formula, symmetry, case, method, remark, dipolar hyperfine parameter T for ⁶¹Ni (A_∥ = A_iso + 2T) [MHz]
monoclinic hafnium oxide, P2_1/c, "Ni at an interstitial site (Ni_i), charge +3, spin 1/2, about C1 symmetry, nucleus: Ni with 4 O at 1.83 Å and 2 Hf at 2.56 to 2.61 Å, part of the defect and with the most spin", PBEsol on HSE06 geometries, "transition-metal guests' couplings missed their lab check; the orbital term is left out, and may be large", -51.3
4H-silicon carbide, P6_3mc, "Ni incorporated on the Si sublattice (Ni_Si), 4H polytype, charge 0, spin 1, on the hexagonal site of Si, about Cs symmetry, nucleus: Ni with 4 C at 1.95 to 1.97 Å, part of the defect and with the most spin", PBEsol on HSE06 geometries, "transition-metal guests' couplings missed their lab check; the orbital term is left out, and may be large", -20.5
diamond cubic Si, Fd-3m, "Al on Si's site next to interstitial Ni, charge 0, spin 1/2, about Cs symmetry, nucleus: Ni with 5 Si at 2.31 to 2.38 Å and 1 Al at 2.36 Å, part of the defect and with the most spin", DD-PBE0 on HSE06 geometries, "transition-metal guests' couplings missed their lab check; the orbital term is left out, and may be large", 25.9